DFT results

PET-OMat-S (machine-learned potential) predicts that CuNiTi2O6 in R3 has a volume of 10.4 Å³/atom.

HSE06 gives tetragonal O3PbV (FM spin arrangement) a largest spin moment on one atom of 1.003 μB.